Calculated properties

## zinc-blende ZnS in F-43m
evGW@r²SCAN results
calculated energy gap: 3.96 eV
observed: band gap 3.54 eV (sphalerite, 298 K)

## SnHf2S2Se4 in P3m1
r²SCAN+rVV10 results
calculated energy gap: 0.68 eV